Computed values

Within r2SCAN+rVV10, Br4ITl (C2/c, monoclinic) is found to have a mean Bader basin volume (Tl) of 19.8 Å³, a mean Bader basin volume (I) of 44.1 Å³ and a mean Bader basin volume (Br) of 37.1 Å³. BiHg2K2 (Immm, orthorhombic) was studied in r2SCAN+rVV10, where its mean Bader basin volume (K) equals 22.3 Å³, its mean Bader basin volume (Hg) equals 36.6 Å³ and its mean Bader basin volume (Bi) equals 49.2 Å³. AuPd5Ti6 (Immm, orthorhombic) was studied in r2SCAN meta-GGA, where its mean Bader basin volume (Ti) equals 10.9 Å³, its mean Bader basin volume (Pd) equals 20.0 Å³ and its mean Bader basin volume (Au) equals 22.5 Å³. Within r2SCAN meta-GGA, Sr4RhAg2 (C2/m) is found to have a mean Bader basin volume (Sr) of 26.3 Å³, a mean Bader basin volume (Rh) of 51.1 Å³ and a mean Bader basin volume (Ag) of 39.8 Å³. FrNp3O9 (P-1, triclinic) was studied in r2SCAN+U, where its mean Bader basin volume (Fr) equals 40.9 Å³, its mean Bader basin volume (Np) equals 14.7 Å³ and its mean Bader basin volume (O) equals 16.3 Å³. FN3Pa2 (C2/m, monoclinic) was studied in r2SCAN meta-GGA, where its mean Bader basin volume (Pa) equals 15.8 Å³, its mean Bader basin volume (N) equals 13.1 Å³ and its mean Bader basin volume (F) equals 10.8 Å³. Within r2SCAN meta-GGA, La6O12Ta (R-3, rhombohedral) is found to have a mean Bader basin volume (La) of 18.7 Å³, a mean Bader basin volume (Ta) of 9.4 Å³ and a mean Bader basin volume (O) of 15.3 Å³. ZrNiRhCu (Pmmm) was studied in r2SCAN meta-GGA, where its mean Bader basin volume (Zr) equals 12.2 Å³, its mean Bader basin volume (Ni) equals 13.5 Å³, its mean Bader basin volume (Rh) equals 17.6 Å³ and its mean Bader basin volume (Cu) equals 12.8 Å³.